Crystal  Case  Theory  Remark  ΔE_seg for the lowest-energy segregation site, bulk WSi₂ substitutional reference (negative = attractive) [eV]
copper on W sites in the tetragonal WSi₂(110) / Ta-terminated WC-type TaN(0001) coincidence interface  one impurity atom per 0.71 nm², near-coincidence match of 4:9 surface cells, in-plane rotation 0.2°, misfit accommodated by straining TaN 3.1% and 2.3%  GGA-PBEsol  not checked against measurements; an idealized interface, with no sites tried inside the TaN  -2.31
Cu replacing W at the (112)[11̄0] STGB in C11b WSi₂  A = 0.82 nm² per solute  RPBE  not checked against measurements  -0.33